Simulation summary

r²SCAN gives KIr₂Sb₂ (potassium iridium antimonide) (I4/mmm) a ΔE_f of -0.36 eV atom⁻¹. When CoTe (P63/mmc) is measured, the formation enthalpy is -37.6 kJ/mol (NiAs type, 298 K). r²SCAN gives CoTe (cobalt(II) telluride) (P6₃/mmc) a ΔE_f of -0.04 eV atom⁻¹.